Computed values

At the revTPSS level, cubic sodium chlorate shows an E_form of -0.60 eV/atom. When it is measured, the formation enthalpy is -365.8 kJ/mol (cubic).

At the vdW-DF2 level, AuBe5-type ZrNi5 (space group F-43m) shows a spin moment of zirconium of 0.01 Bohr magnetons and a spin moment of nickel of 0.24 Bohr magnetons.